La1 Ni1 O6 Ra1 Ru1 [#82]; r²SCAN+U; formation energy -2.29 eV atom⁻¹
MoOBr2 [Immm]; r²SCAN+U+rVV10; formation energy -1.16 eV atom⁻¹
Ru1 Sc1 Sn1 [#63]; r2SCAN; formation energy -0.56 eV atom⁻¹
Al3 V13 [#38]; r2SCAN; formation energy -0.12 eV atom⁻¹
Br4 Cl2 K2 Re1 [#12]; r²SCAN+rVV10; formation energy -1.33 eV atom⁻¹
Br8 Fe1 Li5 [#65]; r²SCAN+U; formation energy -1.43 eV atom⁻¹
ordered BaPd$_3$Sb$_{0.5}$P$_{0.5}$ [#166]; r2SCAN; formation energy -0.77 eV atom⁻¹
Ag1 Cs1 F6 Te1 [#1]; r2SCAN; formation energy -2.19 eV atom⁻¹
Co1 F6 Fe1 Fr1 [#74]; r²SCAN+U; formation energy -2.69 eV atom⁻¹
ordered Cs$_{1.5}$Rb$_{0.5}$ZnCl$_4$ [#164]; r²SCAN+rVV10; formation energy -1.98 eV atom⁻¹
C$_{10}$H$_{16}$I$_2$N$_4$S$_2$Zn [#2]; r²SCAN+rVV10; formation energy -0.14 eV atom⁻¹
Al1 Cd1 Cl6 Na1 [#149]; r²SCAN+rVV10; formation energy -1.77 eV atom⁻¹
Ag1 Ba1 Br3 [#12]; r²SCAN+rVV10; formation energy -1.65 eV atom⁻¹
In1 K9 Se7 [#14]; r²SCAN+rVV10; formation energy -1.26 eV atom⁻¹
Pd7GaP2Te2 [I4/mmm]; r2SCAN; formation energy -0.46 eV atom⁻¹
Fe6 Mg1 Y12 [#204]; r2SCAN; formation energy 0.07 eV atom⁻¹
PrNpO2I2 [P4mm]; r²SCAN+rVV10; formation energy -2.81 eV atom⁻¹
ScTi5Ir6 [Immm]; r2SCAN; formation energy -0.96 eV atom⁻¹
NbSb$_2$ (niobium diantimonide) [#12]; r2SCAN; formation energy -0.32 eV atom⁻¹
Sc2Rh5P2 [P4/mmm]; r2SCAN; formation energy -1.04 eV atom⁻¹
Ba1 In1 Se2 [#14]; r²SCAN+rVV10; formation energy -1.39 eV atom⁻¹
Al1 F5 V1 [#71]; r²SCAN+U; formation energy -3.47 eV atom⁻¹
Ba3 Ga3 Si2 [#63]; r2SCAN; formation energy -0.52 eV atom⁻¹
C$_{13}$H$_{18}$N$_4$O$_2$ [#2]; r²SCAN+rVV10; formation energy -0.16 eV atom⁻¹